DFT results

- KCu3Se2 [C2/m], Zn substituting for Cu (9-fold site), 1 in 18: PET-OMat-S (machine-learned potential) ΔE_sub -0.05 eV
- FePd2Au [P4/mmm], neutral Fe vacancy, 32-atom cell, from the pure elements: PET-OMat-S (machine-learned potential) E_form 1.19 eV
- Hf₂TiSe₆ [P3̄1m, No. 162], 2D form, 1 layer: optB86b-vdW ionization energy 5.48 eV
- In₃GaAl₃N₇ [Cm, No. 8]: HSE06 hybrid DFT lattice constant a 14.36 Å, unit-cell parameter b 3.275 Å, unit-cell parameter c 8.023 Å, D_calc 5.618 g/cm^3, average nearest-neighbor distance 1.949 Å, β (conventional cell) 111.6 degrees
- Sc₅As₂Se₂ [Cmce, No. 64], Lu incorporated on the Sc sublattice (Lu_{Sc}) (next to 4 As and 2 Se), 1 in 20: HISS density of states within about 0.4 eV of the Fermi energy 0.549 states/eV per atom
- VSn₂S₆ [R3̄, No. 148], 2D form, 1 layer: BEEF-vdW density of states within about 0.2 eV of the Fermi energy 0.360 states/eV per atom
- La₃ScO₆ [Amm2, No. 38], N incorporated on the O sublattice (N_{O}) (next to 2 Sc), 1 in 18: vdW-DF-cx calculated energy of the lowest unoccupied state relative to the highest occupied state 0.448 eV
- L12 Ni₃Al, Mg incorporated on the Ni sublattice (Mg_{Ni}), 1 in 24: r2SCAN meta-GGA (remark: doubtful) ΔE_sub 0.81 eV
- Mn₂PtNi₉ [Cmmm, No. 65]: DFT (PBEsol) density of states within about 0.4 eV of the Fermi energy 1.343 states/eV per atom, spin polarisation of the electronic states near the Fermi level -12.93 %, largest atomic spin magnetic moment 3.129 μ_B
- Ca₂LaYGa₄SiGe₃ [Cm, No. 8]: HSE06 hybrid DFT density of states within about 0.4 eV of the Fermi energy 0.297 states/eV per atom, mixing energy relative to Ca₂LaYGa₄Si₄ and Ca₂LaYGa₄Ge₄ in the C2/m structure 2.372 meV per atom
- Ni4AgAl5 [P4/mmm], (101) surface, 11.3 Å film: HSE06 hybrid DFT (remark: doubtful: it includes the strain energy of another functional's geometry) surface formation energy 2.03 J/m^2
- TiIr₄Zn₂Ga [P4/mmm, No. 123]: DFT (PBEsol) density of states within about 0.4 eV of the Fermi energy 0.206 states/eV per atom